DFT results

AgInSTe(010) slab (space group Cc), d_slab = 8.6 Å; PET-OMat-S+D3(BJ) (machine-learned potential); surface formation energy: 0.47 J/m^2